Calculated properties

Yb5Ge3 (P6_3/mcm) by DFT-r2SCAN → ΔH_f -0.77 eV atom⁻¹
AgAs2Br (P3m1) by r2SCAN+rVV10 → ΔH_f -0.17 eV atom⁻¹
CrUBr6 (C2/m) by r2SCAN+U+rVV10 → ΔH_f -1.34 eV atom⁻¹
V2Rh3Pt3 (Pmmm) by DFT-r2SCAN → ΔH_f -0.48 eV atom⁻¹
CsLiPm2S4 (Cmcm) by r2SCAN+rVV10 → ΔH_f -2.12 eV atom⁻¹
Mg5Ag4In4 (I4/m) by DFT-r2SCAN → ΔH_f -0.08 eV atom⁻¹
C22H16O2 (Pc) by r2SCAN+rVV10 → ΔH_f -0.08 eV atom⁻¹
Ca2Pd12P7 (P-3) by DFT-r2SCAN → ΔH_f -0.69 eV atom⁻¹
Ho3CrB7 (Cmcm) by DFT-r2SCAN → ΔH_f -0.69 eV atom⁻¹
Hf3NiRh2Al3 (P-62m) by DFT-r2SCAN → ΔH_f -0.84 eV atom⁻¹
CuNiGeS4 (Imma) by DFT-r2SCAN → ΔH_f -0.41 eV atom⁻¹
SrHfS3 (R3c) by DFT-r2SCAN → ΔH_f -2.05 eV atom⁻¹
C10H7ClN2 (P21/c) by r2SCAN+rVV10 → ΔH_f 0.01 eV atom⁻¹
VMoPt2 (P4/mmm) by DFT-r2SCAN → ΔH_f -0.46 eV atom⁻¹
AgPaSe3 (C2/m) by r2SCAN+rVV10 → ΔH_f -1.06 eV atom⁻¹
Ru3RhGa4 (Pmmm) by DFT-r2SCAN → ΔH_f -0.45 eV atom⁻¹
La5Au4Ga (P4/mmm) by DFT-r2SCAN → ΔH_f -0.80 eV atom⁻¹
UNTe (P4/nmm) by DFT-r2SCAN → ΔH_f -1.45 eV atom⁻¹
CrRuIr2 (P4/mmm) by DFT-r2SCAN → ΔH_f -0.17 eV atom⁻¹
MnNiRhAl (F-43m) by DFT-r2SCAN → ΔH_f -0.68 eV atom⁻¹
NaLi4Cu3F12 (Im-3) by DFT-r2SCAN → ΔH_f -2.45 eV atom⁻¹
LiSr2CeTe4 (P2/m) by r2SCAN+rVV10 → ΔH_f -1.75 eV atom⁻¹
TlRh(CO3)2 (R-3) by DFT-r2SCAN → ΔH_f -1.23 eV atom⁻¹
NpSn2F8 (C2/m) by r2SCAN+rVV10 → ΔH_f -3.13 eV atom⁻¹
Ba3Mn2MoO9 (P-3m1) by r2SCAN+U → ΔH_f -2.61 eV atom⁻¹
Sr3CaAg (Cm) by DFT-r2SCAN → ΔH_f -0.12 eV atom⁻¹
Na3CuTi3S8 (R-3m) by DFT-r2SCAN → ΔH_f -1.33 eV atom⁻¹
Rh7Pt3 (C2/m) by DFT-r2SCAN → ΔH_f -0.02 eV atom⁻¹
Rh8Ir2Pt (C2/m) by DFT-r2SCAN → ΔH_f -0.03 eV atom⁻¹
Co6Ge5 (C2/m) by DFT-r2SCAN → ΔH_f -0.01 eV atom⁻¹
Li3Ho3ZrS8 (R-3m) by DFT-r2SCAN → ΔH_f -2.07 eV atom⁻¹
C22H32Cl2Cu2N6O10 (P-1) by r2SCAN+rVV10 → ΔH_f -0.17 eV atom⁻¹